With LAK ΔSCF on r2SCAN geometries, we obtain for an In atom (neighbours O at 2.07, 2.22, 2.24 and 2.29 Å; H at 1.78 Å; nearest metal In at 3.29 Å; 1.78 Å from the defect) at an O vacancy holding two H (charge +2; as one H on metal and a hydroxyl; the missing O was bonded to 3 In and 1 Zn; nearest metals In at 2.0 Å, Zn at 2.3 Å, In at 2.4 Å, In at 2.8 Å and Zn at 2.8 Å) in a-InGaZnO (In:Ga:Zn = 2:1:3) (remark: not checked against measurements; a learned potential made the glass; without the cell's charged background, about 0.2 eV higher per unit of positive charge) an EB(In 3d) − ⟨EB(In 3d, defect-free film)⟩ of 0.41 eV.
Calculations on a metal with a share of the trapped electrons at an O vacancy (charge 0) in amorphous InGaZnO4 quenched at 3 K/ps with r2SCAN ΔSCF (remark: not checked against measurements; a learned potential made the glass; some sites may ionize in a larger cell; some sites include a lasting rearrangement of the glass) yield an In 3d ⟨ΔEb⟩ over the 9 sites with bonds to 5 O (zero at the mean In binding energy of the film without defects) of -0.36 eV.
With LAK ΔSCF on r2SCAN geometries, we obtain for an In atom (neighbours O at 2.06, 2.10, 2.16 and 2.20 Å; H at 1.92 Å; nearest metal Zn at 2.93 Å; 1.92 Å from the defect) at an O vacancy holding one H (charge +1; as H on metal; the missing O was bonded to 3 In and 1 Zn; nearest metals In at 2.1 Å, Zn at 2.4 Å, In at 2.6 Å, In at 2.7 Å and In at 3.0 Å) in amorphous InZnO_x (In/Zn = 2/1) (remark: not checked against measurements; a learned potential made the glass; includes a lasting rearrangement of the glass; without the cell's charged background, about 0.2 eV higher per unit of positive charge) an EB(In 3d) − ⟨EB(In 3d, defect-free film)⟩ of 0.13 eV.
With HSE06 ΔSCF on r2SCAN geometries, we obtain for an In atom (neighbours O at 2.10, 2.11, 2.12, 2.22 and 2.26 Å; nearest metal Zn at 3.04 Å) in a-InGaZnO (In:Ga:Zn = 3:1:1) (sample 7, generated by quenching, no defect introduced) (remark: not checked against measurements; a learned potential made the glass) an EB(In 3d) − ⟨EB(In 3d, defect-free film)⟩ of 0.40 eV.
With r2SCAN ΔSCF, we obtain for an In atom (neighbours O at 2.08, 2.12, 2.13, 2.33 and 2.38 Å; H at 1.93 Å; nearest metal In at 3.12 Å; 1.93 Å from the defect) at an O vacancy holding one H (charge +1; as H on metal; the missing O was bonded to 3 In and 1 Ga; nearest metals In at 2.1 Å, In at 2.3 Å, In at 2.3 Å, Ga at 2.4 Å and Ga at 3.7 Å) in a-InGaZnO (In:Ga:Zn = 3:2:1) (remark: not checked against measurements; a learned potential made the glass; without the cell's charged background, about 0.2 eV higher per unit of positive charge) an EB(In 3d) − ⟨EB(In 3d, defect-free film)⟩ of 0.13 eV.
Calculations on an In atom (bonded to 5 O at 2.04 to 2.37 Å; 2.9 Å from the defect's centre; 2.2 Å into the amorphous InGaZnO4 from the interface) at a Ga vacancy with added H (charge 0; 2.8 Å into the amorphous InGaZnO4 from the interface) in a stack of amorphous SiO2 film on amorphous InGaZnO4 with PBEsol ΔSCF on HSE06 geometries (remark: atoms' shifts narrowly missed their lab check; one small model of the interface; includes a wider rearrangement of the stack) yield a ΔEB(In 3d) referenced to the average line position inside the a-InGaZnO4 layer without the defect of 0.41 eV, an initial-state (IS) core-level shift ΔEIS of In 3d, with the mean binding energy inside the defect-free amorphous InGaZnO4 taken as zero of 0.40 eV and a core-hole screening part of the indium 3d XPS peak shift from the mean position inside the defect-free amorphous InGaZnO4 layer of 0.01 eV.